Simulation summary

Formula & Symmetry & System & Theory & Remark & Enthalpy of formation [eV/atom] & lab value \\
\hline
Ru₃Co₂Al₅ & P2/m & - & revPBE & doubtful: it includes the strain energy of another functional's geometry & -0.61 & - \\
Cs₃BiCl₆ (cesium hexachlorobismuthate(III)) & Fm-3m & - & PBE & - & -1.64 & - \\
AlCl₃ (aluminum chloride) & P321 & - & r²SCAN & - & -1.53 & AlCl3 (hexagonal): formation enthalpy -704.2 kJ/mol, or -1.825 eV/atom (298 K) \\
AlBNSb & P3m1 & - & PBE & doubtful: it includes the strain energy of another functional's geometry & 0.26 & - \\
GaTaCGe & R3m & - & PET-OMAD-S (machine-learned potential) & - & 0.29 & - \\
SbTiO₃ & P4mm & - & PBEsol & - & -2.01 & - \\
Sr2TiN2F2 & I4/mmm & - & PBEsol & - & -2.28 & - \\
Co₂InGe & Fm-3m & - & PBEsol & - & 0.04 & - \\
GdNi₅As₃ & Cmcm & - & PBE+U & - & -0.53 & - \\
InGa₄PSb₄ & R3m & - & revTPSS & doubtful: it includes the strain energy of another functional's geometry & -0.06 & - \\
HfTa2C3 & P21/m & - & r²SCAN & - & -0.91 & - \\
LuYOsMg & F-43m & - & r²SCAN & - & -0.19 & - \\
HfRu2MoO8 & P2/m & - & PBEsol & - & -1.89 & - \\
Zn₂Cd₂O₃S & P4/mmm & - & PBEsol & - & -0.89 & - \\
NbWMoS6 & - & sheet & PET-OMat-S (machine-learned potential) & - & -0.93 & - \\
Li₂PdH₄ & I4/mmm & - & PBEsol & - & -0.35 & - \\